First-principles data

amorphous indium-zinc oxide (1:2 In:Zn), O atom (neighbours Zn at 2.05 Å (which has 4 O), In at 2.19 Å (5 O), In at 2.22 Å (6 O), In at 2.30 Å (5 O), Zn at 2.33 Å (5 O)), quenched structure 1, no defects, broadening of 1 eV, energy axis shifted so the ZnO peak matches experiment by r²SCAN with a full core hole (remark: such values missed their lab check; a learned potential made the glass) → photon energy at which the O K-edge absorption cross section first reaches 0.25 Mb 531.59 eV, centroid energy of the O K-edge absorption spectrum between 528 and 548 eV 538.52 eV, E_peak (O K-edge XAS, peak 1 of 3) 533.8 eV, position of the 2nd of 3 oxygen K-edge absorption peaks 539.1 eV, hν at O K-edge XAS peak 3 of 3 540.9 eV
4H-SiC [P63mc], Al on Si's site next to Ti on Si's site, 4H polytype, charge -1, on the Si site with 4 C at 1.89 to 1.90 Å and the Si site with 4 C at 1.88 to 1.89 Å, atom: Ti with 4 C at 1.97 to 2.02 Å, part of the defect by r²SCAN → ground-state partial charge on titanium from Bader analysis 1.76 e
a shorted capacitor of polar (Pca21) Hf0.5Zr0.5O2 (001) between Mo(110) electrodes, 8 cation planes thick, ordered alloy, bcc Mo strained to fit the film, single domain, polarization counted from cubic fluorite, with Ge in place of all the outermost cations at its top interface, polarized away from the top interface by PBEsol on r²SCAN+rVV10 geometries (remark: not checked against measurements; an interface reacted; the film became distorted at an interface) → top-interface n-type SBH change from its stoichiometric value 1.05 eV
reaction [Ca(C5H7O2)(H2O)5]⁺ ⇌ [Ca(C5H7O2)(OH)(H2O)3] + H2O + H⁺ in aqueous solution, ligand, in any protonation state: acetylacetonate by r²SCAN-D4/SMD//B3LYP-D4 with 12 explicit outer waters (remark: the same calculation in ωB97M-V/SMD missed its lab check; the method's mean absolute error on like measurements is 2.6 log units) → acid dissociation exponent at 25 °C 11.5
non-crystalline As2Se3, reaction Se-Se + HCl → Se-Cl + H-Se of one molecule with one Se-Se bond, typical single bond, r = 2.35 Å, attacked Se (1 Se, 1 As), leaving Se (1 Se, 1 As, 103° to the bond) by PBE0-D3(BJ) on r²SCAN+rVV10 geometries (remark: a learned potential made the glass) → calculated Γ-point band gap of the cell before the molecule is introduced 2.62 eV, calculated Eg(Γ) of the cell in the reactant complex 2.56 eV, calculated gamma-point energy gap of the simulation cell at the TS geometry 1.72 eV, calculated Γ–Γ gap of the periodic cell in the product configuration 2.57 eV
ordered Mg0.25Zn0.75Se [P-43m], arsenic dopant on a selenium site, atomically ordered alloy, each species in equilibrium with its pure elemental phase by HSE06 (remark: not checked against measurements) → defect formation energy with EF halfway between the VBM and CBM 2.21 eV, energetically most favorable charge state, Fermi level halfway between VBM and CBM -1 e, formation energy at the VBM for charge state +2 2.11 eV, formation energy at the VBM for charge state +1 2.17 eV, formation energy at the VBM for charge state 0 2.58 eV, formation energy at the VBM for charge state -1 3.53 eV
In-site vacancy near the interface of Al2O3 atop In-terminated InP(001), 0.2 Å into the InP from interface 1, the upper cation-terminated (001) face of InP against Al2O3, site bonded to 3 O + 2 P by HISS (remark: one site in one model; includes a wider rearrangement of the stack; not converged with the cell's size; a charge may be bound only by the small cell; the same calculation in HSE06 missed its lab check) → Hubbard U of the defect level, U_eff, with q = -1 as the middle charge state -1.69 eV, Hubbard U of the defect level, U_eff, with q = -2 as the middle charge state 1.60 eV
wurtzite GaN [P63mc], As on N's site next to B on Ga's site, net spin 0 μB at charge +2 and 1 μB at charge +1 by DD-r²SCAN → double donor level (+2/+1) above Ev 0.61 eV, double donor level (+2/+1) below Ec 3.08 eV
fluorine-passivated Si(100)-2×1 surface with a single F on every dimer atom, surface Si atom (bonded to F and Si, and to O and Ru of the adsorbate; 0.8 Å below the adsorbate-free surface's top heavy atom) beside reacted RuO4 (split into O2Ru (on Si) and 2 × O (on Si)), adsorbed at an areal density of 0.85/nm² by r²SCAN ΔSCF on r²SCAN+rVV10 geometries (remark: its lab check passed, but had no case like this; other products may be lower) → EB(Si 2p3/2) (adsorbate-free surface E_vac = 0, calibrated to one experimental line) 107.56 eV, Si 2p3/2 chemical shift referenced to the substrate's own Si 2p3/2 line 2.01 eV, initial-state contribution to the substrate-referenced silicon 2p3/2 binding-energy shift 1.24 eV, screening component of the substrate-referenced silicon 2p3/2 binding-energy shift 0.77 eV
the aqueous cleavage of the Sn-O bond of SnF3-OSi(OH)3 (a cluster model of a silicate of Sn) by HF, 3 further explicit waters, etchant at 1 mol/L, a path on which the metal first binds the new group by PBE0-D3(BJ)/SMD//B3LYP-D4 (remark: this method missed its lab check; includes the metal's uptake of water; the metal may hold too few waters; forms with a further bridge, which can be much lower, were left out) → G_rel of the product complex (25 °C, reference: infinitely separated reactants) -115.3 kJ/mol
gaseous Sb(N(CH3)2)2(NH2NH) by ωB97X-D3(BJ) → dipole moment μ 1.32 D
reaction Rh(CH2CHCH2)(CO)2* → Rh(CO)2* + CH2CHCH2* on Si-terminated MnP-type RhSi(011) (axes b < a < c) precovered with 7.6 Cl per nm², periodic surface cell of 1.58 square nanometres by rev-vdW-DF2 (remark: this method missed its lab check on clean surfaces' barriers; the barrier may be too high, as the path starts above the reactants' lowest state; the layer rearranges into a higher form than its reference, and a lower one may exist) → ETS relative to the gas-phase reactant -0.58 eV, difference in gas-referenced transition-state energy between the covered and clean surfaces (covered − clean) 2.09 eV
pristine CoSi2(111) terminated by a complete Si–Co–Si triple layer, Br atom (bonded to Si and Co of the surface; one of 2 alike) of reacted SiBr4 (split into Br2Si (on Co and Si) and 2 × Br (on Co and Si)), adsorbed at an areal density of 0.91/nm² by r²SCAN on r²SCAN+rVV10 geometries (remark: other products may be lower) → Bader effective charge of bromine in the ground state -0.53 e, Br Bader charge (core-hole state, incl. hole charge) -0.02 e, adsorbate's uptake of Bader electrons in response to core ionisation (overstates the charge transfer) 0.58, difference between the highest and lowest initial-state Br 3d5/2 shifts of like atoms 0.07 eV
beta-Ga2O3 [C2/m], gold dopant on a gallium site, octahedral Ga site, neutral charge state, defect concentration 1 × 10²⁰ cm⁻³ by r²SCAN + T-matrix and Boltzmann transport (remark: this method missed its lab check) → mean phonon relaxation rate due to defect scattering at 1.5 THz 3.7 ns⁻¹, mean phonon relaxation rate due to defect scattering at 2 THz 18 ns⁻¹, mean phonon relaxation rate due to defect scattering at 3 THz 100 ns⁻¹, mean phonon relaxation rate due to defect scattering at 4 THz 82 ns⁻¹, mean phonon relaxation rate due to defect scattering at 6 THz 78 ns⁻¹
near-interface Si dangling bond (back bonds: 2 Si, 1 O) in a HfO2/SiO2/Si(001) stack, 0.6 Å into the Si from interface 1, the upper (001) face of Si against SiO2, total charge +1, reaction: Si-H → bare Si + H in a nearby bond by HSE06 (remark: one path at one site in one model; this method missed its lab check) → ETS (ref. neutral passivated site + h⁺ at the Si VBM) 2.42 eV
hydroxylated monoclinic ZrO2 (-111) facet with 4.5 μ-OH groups per nm², surface O atom (bonded to 3 Zr, and to Si of the adsorbate; 1.1 Å below the adsorbate-free surface's top heavy atom) beside intact adsorbed SiH2(NHtBu)2, adsorbed at an areal density of 0.75/nm² by r²SCAN+rVV10 (remark: a bond of the surface opens) → smallest bond length d(O–Zr) 2.18 Å, distance from O to its farthest bonded Zr neighbor 2.46 Å, O(surface)-Si(adsorbate) bond distance 1.71 Å
reaction HCOOH* → HCO* + OH* on Ru(10-15) precovered with 2.2 tmm per nm², 1.35 nm² cell, tmm: trimethylenemethane by r²SCAN+rVV10//rev-vdW-DF2 (remark: the same calculation in rev-vdW-DF2 missed its lab check on clean surfaces' barriers; the layer has a lower arrangement that the search missed; counts from the reactant's rearranged layer; the search may have missed a lower arrangement of the layer; any barrier to entering the layer is left out) → ETS relative to the gas-phase reactant -0.91 eV
Re at the Σ11 (113)[1-10] symmetric tilt grain boundary of fcc Cu, substituted for the most compressed Cu atom, one solute atom per 0.85 nm² of grain boundary by r²SCAN (remark: this method missed its lab check) → segregation energy relative to a substitutional site in bulk Cu (negative = favorable segregation) -0.02 eV
the reaction Mo((CH3)3CN)2Cl2* → Mo((CH3)3CN)Cl2* + (CH3)3CN* on Mo(110) precovered with 11.4 O per nm², 1.75 nm² cell by harmonic transition-state theory on rev-vdW-DF2 (remark: this method missed its lab check on clean surfaces' barriers; the layer rearranges into a higher form than its reference, and a lower one may exist; it may split as it lands; the layer has a lower arrangement that the search missed; may be too fast, as any rise to the separated fragments isn't counted) → log10 of the forward rate constant in s⁻¹ at 200 °C 3.5, log10 of the forward rate constant in s⁻¹ at 300 °C 5.3, log10 of the forward rate constant in s⁻¹ at 400 °C 6.5
amorphous In-Ga oxide (In:Ga = 1:2), hydroxyl's O at interstitial H (charge -1; with two electrons trapped on metals) by HSE06 ΔSCF on r²SCAN geometries (remark: a learned potential made the glass; some sites may ionize in a larger cell; some sites aren't minima in HSE06; most sites include a lasting rearrangement of the glass; most sites are probably less stable than at charge +1) → intersite spread in the chemical shift of the O 1s photoelectron binding energy (1σ, 33 sites) 0.45 eV
Cl loss from SiCl4* to give SiCl3* and Cl* on the Si-terminated (110) facet of Mo3Si already carrying 16.3 O adatoms per nm², periodic surface cell of 1.35 square nanometres by rev-vdW-DF2 (remark: this method missed its lab check on clean surfaces' barriers; the surface itself rearranges; the layer rearranges into a lower form than its reference; the barrier may be too high, as the path starts above the reactants' lowest state; counts from the reactant's rearranged layer; the top may be too high, as its layer is in a higher form than the reactant's; the search may have missed a lower arrangement of the layer; may include a further rebuilding of the surface; the barrier may be too low, as DFT didn't follow the whole path; a lower path may have been missed) → activation energy (Ea) relative to the adsorbed reactant state 1.55 eV
α-cristobalite SiO2(101) with 4.9 F per nm², Zr atom (bonded to 4 N, and to F of the surface) of intact adsorbed Zr(NMe2)4, coverage 0.61 per nm² by r²SCAN ΔSCF on r²SCAN+rVV10 geometries (remark: not checked against measurements; at best metastable, as a reacted form is lower; less sure for a transition metal in a compound) → Zr 3d5/2 binding energy shift referenced to Zr bonded to 4 N in gas-phase tetrakis(dimethylamido)zirconium 1.20 eV, initial-state part of the Zr 3d5/2 shift (relative to Zr bonded to 4 N in gaseous Zr(NMe2)4) 1.73 eV, final-state (screening) part of the Zr 3d5/2 shift (relative to Zr bonded to 4 N in gaseous Zr(NMe2)4) -0.53 eV
C1 Zr1 [Fm-3m], nickel diffusion via vacancies, substitutional on the Zr site, paired with V_Zr by r²SCAN (remark: not checked against measurements; a lower path may be missing; activation energies built on it missed their lab check) → barrier to long-range 3D migration 4.66 eV, highest transition-state energy among the impurity hops, referenced to the ground-state impurity–vacancy complex 3.78 eV
single Ga atom on S-deficient freestanding monolayer 1H-WS2, two neighbouring S atoms removed from the top surface by rev-vdW-DF2 on r²SCAN+rVV10 geometries (remark: the same calculation in r2SCAN+rVV10 missed its lab check) → E_bind at the most favourable binding site, free-atom reference, positive when bound 2.21 eV, transition-state energy relative to the isolated atom, for passage through the sheet 1.95 eV, most favourable site energy, adatom on the perfect sheet taken as zero -1.32 eV, energy at the top of the pass-through path measured from the adatom state on the pristine monolayer 2.83 eV